Ruddlesden-Popper Sr3Mo2O7 / DFT (PBEsol) / mean atomic volume 13.2 Å³/atom
monoclinic PtCoNi2Ge2Si2 (space group Pm, no. 6) / DFT (PBE) (remark: doubtful: it includes the strain energy of another functional's geometry) / ΔHf -0.39 eV atom⁻¹
monoclinic ordered Hf0.5Zr0.25Ti0.25Si (space group Pm, no. 6), (010) in-plane biaxial strain of +1.6%, no out-of-plane cell relaxation / DFT (PBE) / N(E) within ~0.2 eV of EF 0.285 states/eV per atom / E_strain 8.797 meV per atom / average in-plane normal stress (+ tensile, − compressive) 5.113 GPa
orthorhombic magnesium zinc oxide Mg5Zn2O7 (space group Immm, no. 71) / r2SCAN meta-GGA / conduction-band effective mass 0.35 mₑ
Cs2NaFeF6 (space group Fm-3m), -3% biaxial strain in the (001) plane / DFT (PBEsol) / magnetic moment per atom 0.50 Bohr magnetons per atom
Cd4Hg2SeS5 (space group P3m1) / HSEsol / calculated bandgap 1.07 eV
cubic intermetallic PbGa (space group Pm-3m, no. 221) / DFT (PBE) / N(E) within ~0.2 eV of EF 0.475 states/eV per atom / mean carrier speed at the Fermi energy 13.38 10⁵ m/s
matlockite-type BaFCl / DFT-LDA / calculated direct gap Eg,dir 5.100 eV
hexagonal zirconium ruthenium carbide ZrRuC (space group P-62m, no. 189) / DFT (PBE) / K0 248 GPa
hexagonal ordered FeGe0.5Si0.5 (space group P-6m2, no. 187) / DFT (PBEsol) / unit cell dimension a 4.868 angstrom / c lattice constant 7.674 angstrom / calculated density 6.718 g cm⁻³ / mean nearest-neighbour distance 2.374 angstrom / smallest first-neighbour distance of germanium 2.404 angstrom / maximum distance from Ge to its first-shell neighbors 2.434 angstrom
BaTiO3 (space group C2221), +1% uniaxial strain along [001] / DFT (PBE) / conduction-band effective mass 0.88 mₑ [measured: unstrained BaTiO3 (phase not stated): electron mass 10 m_e (smallest effective mass, slightly oxygen-deficient)]
monoclinic potassium lanthanum lutetium telluride K2LaLuTe4 (space group C2/m, no. 12) / DFT (PBEsol) / polycrystalline shear wave velocity 1.805 km/s / θD from the mean sound velocity 181.7 K